detailed balance with unit sticking on rev-vdW-DF2 run on CH3CCC(CH3)O adsorbed on Co/Si-terminated CoSi2(110) (remark: this method missed its lab check on binding energies) finished: log10(k_des/s⁻¹) at 200 °C = -12.3, log10(k_des/s⁻¹) at 300 °C = -6.6, log10(k_des/s⁻¹) at 400 °C = -2.7
PBE0-D3(BJ)//ωB97X-D3(BJ) run on gas-phase dissociative electron attachment e⁻ + HfCl(OMe)2 → Hf(OMe)2 + Cl⁻ (remark: not checked against measurements) finished: 0 K thermochemical limit for the reaction = 1.70 eV
ωB97M-V/SMD//B3LYP-D4 with no outer waters run on aqueous [Al(C7H5O2)(H2O)5]²⁺ ion, octahedral, singlet, ligand bound by 1 carboxyl O; ligand, in any protonation state: benzoate finished: highest occupied orbital eigenvalue εH = -9.619 eV, LUMO energy (may be a diffuse state) = 0.309 eV, continuum solvation energy = -943.9 kJ mol⁻¹, dipole moment relative to the centre of mass = 26.75 D
RPBE on rescaled rev-vdW-DF2 geometries run on one N-for-Al substitution 2.8 Å deep in RuAl(100) with Al termination, nitrogen relaxes away from the ideal site (remark: the same calculation in rev-vdW-DF2 missed its lab check on pure metals) finished: energy change on replacing one aluminum atom with nitrogen drawn from gaseous NH3 less 3/2 H2, the removed atom going to solid aluminum = 4.65 eV, E_segr from a like site at 5.8 Å depth to this site (negative if exothermic) = -0.31 eV
r2SCAN meta-GGA run on amorphous In-Zn-O with In:Zn = 5:1, Zn atom (bonded to 4 O; 3.40 Å from the defect) at an O vacancy (charge +2; the missing O was bonded to 4 In and 1 Zn; nearest metals Zn at 2.2 Å, In at 2.5 Å, In at 2.6 Å, In at 2.7 Å and In at 2.8 Å) (remark: such values missed their lab check; a learned potential made the glass) finished: ⁶⁷Zn quadrupole coupling constant (C_Q) = -23.2 MHz, ηQ = 0.69
ωB97M-V/SMD//B3LYP-D4 with no outer waters run on aqueous conversion of [Sr(C6H4O2)(H2O)6] (distorted dodecahedral, singlet, ligand bound by 2 phenolic O) to [Sr(C6H4O2)(H2O)7] (capped square antiprismatic, singlet, ligand bound by 2 phenolic O), balanced by liquid water; ligand, in any protonation state: catecholate (remark: not checked against measurements) finished: standard Gibbs free energy change at 25 °C = 3.7 kJ mol⁻¹
rev-vdW-DF2 run on activated complex for carbon diffusion into the (111) face of Al3Sc terminated by aluminum and scandium, C coverage 1.1 × 10¹⁴ cm⁻², lowest-energy adsorption site ↔ lowest-energy subsurface site no deeper than 2.15 Å finished: C height above the topmost atoms of the clean surface = -0.58 Å, C–Al NN distance = 1.92 Å, C–Sc NN distance = 2.19 Å, C Bader charge = -2.36 e
CCSD(T)//ωB97X-D3(BJ) run on bimolecular gas-phase insertion step SiH2 + MoO2I2 → MoO2(SiH2I)I (remark: the same calculation in ωB97M-V missed its lab check on transition metals' reaction enthalpies; a species has a lower, rearranged form; the bond is only partly broken in the product) finished: H(products) − H(reactants) at 298 K = -189.9 kJ mol⁻¹
harmonic transition-state theory on optB88-vdW//rev-vdW-DF2 run on Al(CH3CH(CH3)O)Cl2* → Al(CH3CH(CH3)O)Cl* + Cl* on the Al-terminated Al3Ti(110) surface (remark: the same calculation in rev-vdW-DF2 missed its lab check on barriers) finished: log10 of the forward rate coefficient in s⁻¹ at 200 °C = 9.8, log10 of the forward rate coefficient in s⁻¹ at 300 °C = 10.3, log10 of the forward rate coefficient in s⁻¹ at 400 °C = 10.6, lg(k_rev/s⁻¹) at 300 °C, site-normalised, unit coverages = 12.8, base-10 logarithm of the reactive sticking coefficient at 300 °C = 0.0
PBEsol on HSE06 geometries run on m-HfO2, Si_{Hf}–V_{O} complex, charge +1, spin 1/2, on the O site with 3 Hf at a mean 2.08 Å, about C1 symmetry, nucleus: Si with 4 O at 1.67 to 1.72 Å, part of the defect, 3.33 Å from the atom with the most spin (remark: this charge is never the stable one; the isotropic part lacks core polarization) finished: isotropic hyperfine interaction with the ²⁹Si nucleus = 1.74 MHz, ²⁹Si anisotropic hyperfine parameter b (with A∥ = a + 2b) = -0.47 MHz
rev-vdW-DF2 run on Ga placed in a single Ti vacancy 1.3 Å below the γ-TiAl(110) surface with Al termination, indices in the basis of the four-atom cell's lattice vectors finished: Ga height above the topmost atoms of the clean surface = -0.90 Å, off-site displacement of Ga = 0.41 Å, Ga–Al NN distance = 2.70 Å, Ga–Ti NN distance = 2.75 Å, Ga Bader charge = -0.95 e, largest host-lattice atomic displacement u_max = 0.14 Å
rev-vdW-DF2//r2SCAN+rVV10 run on amorphous Al2O3 with 7.2 OH per 100 Å² of surface, (1,3-cyclohexadiene)(p-cymene)ruthenium adsorbed, A = 1.11 nm² per cell (remark: not checked against measurements; includes a surface proton's move; one patch of a glass that a learned potential made; the slab has a lower form) finished: ΔE_ads for the molecularly adsorbed state (negative = stable) = -1.09 eV
transition-state theory on optB88-vdW//r2SCAN+rVV10 run on bare TiN(100) slab, reaction Ru(EtCp)2 → C14H17Ru* + H* (by C-H scission, on the surface's metal atoms; Ru(EtCp)2 = bis(ethylcyclopentadienyl)ruthenium) at a full inhibitor layer of butanal (bound by butanal → C4H7O* + ½ H2; 5.6 per nm²), supercell area 1.78 nm², p_gas = 10 Pa (remark: not checked against measurements; a higher saddle may lie on the way; an unconfirmed saddle; with estimated vibrations) finished: Arrhenius activation energy for reaction from the adsorbed state (250 °C) = 3.16 eV, log10 of the rate constant from the adsorbed state in s⁻¹ at 250 °C = -17.0, log10 of the reverse rate constant in s⁻¹ at 250 °C = 10.8, log10 of the reaction probability per impingement at T = 250 °C = -26.1
r2SCAN meta-GGA run on AsGa in F-43m, No. 216, V_As at the As core of the 90° Shockley partial dislocation, Burgers vector 1/6⟨112⟩, line along ⟨110⟩, glide plane (111), core structure: glide set, with the double-period reconstruction, one defect per 16.0 Å of line (remark: this method missed its lab check in Si; includes the potential of a charged line, which depends on the cell; a neighbour fills the vacancy at the core or in the bulk) finished: binding energy to the dislocation (positive = attractive) at a Fermi level 0.2 eV above the VBM = 1.81 eV, binding energy to the dislocation (positive = attractive) at a Fermi level 0.82 eV above the VBM = 3.00 eV
CCSD(T)//ωB97X-D3(BJ) run on gas-phase dissociative ionization e⁻ + Ge(NMe2) → Ge⁺ + NMe2 + 2 e⁻ (remark: not checked against measurements) finished: 0 K thermochemical limit for the reaction = 11.03 eV
ωB97M-V//ωB97X-D3(BJ) run on gas-phase dissociation ZnCp⁺ → Zn + Cp⁺ (remark: not checked against measurements; unsure, as CCSD(T) disagrees) finished: 0 K dissociation energy = 1.50 eV
HSE06-D3(BJ)//r2SCAN+rVV10 run on clean Si0.75Ge0.25(001)-(2×1), coherently strained to the Si lattice constant (−1.0%), reaction GeH4(g) → GeH3* + H* (dissociative adsorption) at the two atoms of one dimer (bare Si and bare Si), A = 2.36 nm² per surface cell (remark: r2SCAN+rVV10 missed its lab check on barriers; one random arrangement of the alloy) finished: transition-state energy relative to the adsorbed state = 0.36 eV, ETS − E(separated reactants) = -0.14 eV, reverse activation barrier Ea(rev) = 2.26 eV
transition-state theory on HSE06-D3(BJ)//r2SCAN+rVV10 run on H-covered Si0.5Ge0.5(100) surface (2×1, 1 H on each dimer atom), etch step (*GeH)(*Si)2SiH + HCl(g) → (*GeH)(*Si)SiHCl + *SiH (HCl breaking the Si-Si back bond), initial coordination shell of Si: H at 1.49 Å, two Si at 2.35 and 2.36 Å, Ge at 2.46 Å, rupture of the 2.36 Å bond, supercell area 1.22 nm² (remark: r2SCAN+rVV10 missed its lab check on barriers; a lower path may exist; one random arrangement of the alloy) finished: log10 of the reaction rate per free site in s⁻¹ from the gas phase at 1 Torr and 25 °C = -17.3, log10 of the reaction rate per free site in s⁻¹ from the gas phase at 1 Torr and 250 °C = -8.5, log10 of the reaction rate per free site in s⁻¹ from the gas phase at 1 Torr and 600 °C = -3.7, log10 of the rate constant in s⁻¹ for reaction from the adsorbed state at 25 °C = -11.8, log10 of the rate constant in s⁻¹ for reaction from the adsorbed state at 250 °C = -1.6
rev-vdW-DF2 run on CH3CH(CH3)NCHCHNC(CH2)CH3 adsorbed on Ni/Si-terminated NiSi(111) (remark: this method missed its lab check) finished: adsorption energy, with more negative values meaning stronger binding = -4.24 eV, formation energy taking CH4(g), NH3(g) and H2(g) as reference states = 5.38 eV
RPBE + a Boltzmann size-effect model run on Au3Cd in Pm-3m, averaged over orientations, single crystal with fully diffuse surfaces (remark: not checked against measurements; its bulk resistivity comes from a calculation that missed its lab check) finished: electrical resistivity at T = 295 K for a square cross-section interconnect line with 5 nm width = 25.1 μΩ-cm, electrical resistivity at T = 295 K for a square cross-section interconnect line with 10 nm width = 16.0 μΩ-cm, electrical resistivity at T = 295 K for a square cross-section interconnect line with 20 nm width = 11.5 μΩ-cm, electrical resistivity at T = 295 K for a square cross-section interconnect line with 50 nm width = 8.80 μΩ-cm
ωB97M-V/C-PCM//B3LYP-D4 run on HF/H3O⁺ pathway for Si–O cleavage of the SiO_xN_y model cluster Si(NH2)(OH)2-OSiH3 in water, 3 extra explicit H2O, [preassociated etchant] = 1 M, associative mechanism (remark: this method missed its lab check) finished: ΔG of the reactant complex vs. separated reactants (25 °C) = -33.5 kJ mol⁻¹, G(TS1) − G(separated reactants) for Si–F formation at 25 °C = -12.3 kJ mol⁻¹, Gibbs free energy change for forming the intermediate adduct from the separated reactants at 25 °C = -54.2 kJ mol⁻¹, free energy of the second transition state (Si–O bond breaking and hydrogen transfer) with respect to the isolated reactants at 25 °C = -24.8 kJ mol⁻¹, ΔG of the product complex vs. separated reactants (25 °C) = -22.6 kJ mol⁻¹
harmonic transition-state theory on RPBE//rev-vdW-DF2 run on surface reaction Rh(CH2CHCH2)(CO)2* + O* ⟶ Rh(CH2CHCH2)(CO)* + CO2* on the Rh(111) slab (remark: the path may rise further; only an estimate, as no saddle converged) finished: log10 of the forward rate constant in site⁻¹ s⁻¹ at 200 °C and unit coverages = -5.7, log10 of the forward rate constant in site⁻¹ s⁻¹ at 300 °C and unit coverages = -2.4, log10 of the forward rate constant in site⁻¹ s⁻¹ at 400 °C and unit coverages = -0.1, lg(k_rev/s⁻¹) at 300 °C, site-normalised, unit coverages = -2.7
ωB97M-V//r2SCAN+rVV10 run on SiH2Cl2 adsorbed on an amorphous Si2N2O surface terminated with 1.7 NH2, 3.4 OH and 3.4 NH groups per nm², molecularly adsorbed at 0.85 per nm² (remark: not checked against measurements; one small patch, and a learned potential made the glass; the surface is metastable, as it has a lower form) finished: Ead (negative values indicate attraction to the surface) = -0.56 eV
HSE06-D3(BJ)//r2SCAN+rVV10 run on adsorbate-free GaN(11-20), reaction Mg(C5H5)2(g) → MgC5H5* + C5H5* (dissociative adsorption; MgC5H5 goes to the Ga atom and C5H5 to the N atom) at two top atoms that surface each other across a trough (bare Ga and bare N), A = 1.14 nm² per surface cell (remark: r2SCAN+rVV10 missed its lab check on barriers; a higher saddle may lie on the way; a lower path may exist; crowded by its periodic images; one fragment hasn't reached its own site; the saddle covers only a later part of the step) finished: transition-state energy relative to the adsorbed state = 2.93 eV, ETS − E(separated reactants) = 0.82 eV, reverse activation barrier Ea(rev) = 1.79 eV, Ea,overall (largest energy increase from any state to a later one) = 2.93 eV
PBE0-D3(BJ)//ωB97X-D3(BJ) run on gaseous MoCp⁻, septet, anion of: (cyclopentadienyl)molybdenum (remark: the singlet is spin-contaminated, so the true gap may differ much) finished: electronic energy of the singlet relative to the septet = 0.81 eV
ωB97M-V//ωB97X-D3(BJ) run on gas-phase dissociation Hf(NH2)(NMe2)2 → Hf(NMe2)2 + NH2 (remark: not checked against measurements) finished: bond dissociation energy D_0 = 4.21 eV
PBE0-D3(BJ)//ωB97X-D3(BJ) run on the gas-phase dissociation AlMe2(dmae) → AlMe(dmae) + CH3, dmae: 2-dimethylaminoethoxo (remark: not checked against measurements) finished: bond dissociation energy D_0 = 3.54 eV
PBE0-D3(BJ) on r2SCAN+rVV10 geometries run on OSG (SiCOH) with one methyl group per Si atom (modeled as Si22C22O33H66), one HF molecule, diffusion bottleneck in a single cell, its center 0.51 Å from the closest atom of the guest-free glass, closest contact d(H–O) = 1.57 Å (remark: not checked against measurements; the glass is a bond-switching model; a lower path may be missing) finished: Ea for permeation (highest transition state on the easiest route through the glass vs. the free gas) = -0.09 eV, migration energy Em (deepest site to the peak of the lowest-barrier path across the glass) = 0.42 eV
r2SCAN ΔSCF on r2SCAN+rVV10 geometries run on clean (110) surface of NiAl, O atom (bonded to 2 Al and Ni of the surface; one of 2 alike) of reacted O2 (split into 2 × O (on Al and Ni)), adsorbed at a surface density of 1.08 × 10¹⁴ per cm² (remark: not checked against measurements; other products may be lower) finished: O 1s binding energy shift relative to O bonded to 2 H in gas-phase H2O, with the work function of the adsorbate-free surface added = -5.36 eV, initial-state component of the O 1s XPS chemical shift with respect to O coordinated by 2 H in gaseous H2O, after addition of the adsorbate-free substrate's work function = 0.25 eV, screening contribution to the O 1s binding energy shift with respect to O bound to 2 H in gaseous H2O, with the work function of the adsorbate-free surface added = -5.61 eV
ωB97X-D3(BJ) run on the product complex of the gas-phase reaction Hf(CH3O)3Cp + HOSiH2OSiH2OH → Hf(OSiH2OSiH2OH)(CH3O)3 + CpH, singlet; path: direct proton transfer from the second OH; second reactant: a molecular model of a pair of neighbouring silanols; surface modeled: silica finished: Hf-C internuclear distance for the bond broken in going from reactants to products = 4.22 Å, MBO of the Hf–C bond that breaks in the reaction = 0.00, H-O distance (shorter bond that the reaction breaks) = 3.15 Å, H-O Mayer bond order (shorter bond that the reaction breaks) = 0.00, H-O distance (longer bond that the reaction breaks) = 3.33 Å, H-O Mayer bond order (longer bond that the reaction breaks) = 0.00
r2SCAN meta-GGA run on amorphous In-Zn-O with In:Zn = 1:5, O atom (of a hydroxyl; neighbours Zn at 2.00 Å (which has 4 O), Zn at 2.07 Å (4 O), In at 2.22 Å (5 O); H at 0.983 Å; 0.98 Å from the defect) at an O vacancy holding two H (charge +2; as one H on metal and a hydroxyl; the missing O was bonded to 1 In and 3 Zn; nearest metals Zn at 1.9 Å, Zn at 2.2 Å, In at 2.3 Å, Zn at 2.8 Å and Zn at 3.1 Å) (remark: not checked against measurements; a learned potential made the glass; without the cell's charged background, about 0.2 eV higher per unit of positive charge; with the core hole its sign may differ) finished: O 1s BE shift (initial state only) vs. mean O BE of the defect-free film = 1.39 eV, defect-induced initial-state shift in the O 1s binding energy of the same atom = 1.38 eV
PBEsol on HSE06 geometries run on diamond (C), point defect F_{C}, charge -2, spin 1/2, about Cs symmetry, nucleus: F with 1 C at 1.31 Å, part of the defect, 1.97 Å from the atom with the most spin (remark: in a test radical the isotropic part was over 25% off the all-electron value) finished: Fermi contact hyperfine constant for ¹⁹F = 9.50 MHz, ¹⁹F axial hyperfine parameter (A∥ − a_iso)/2 = 98.5 MHz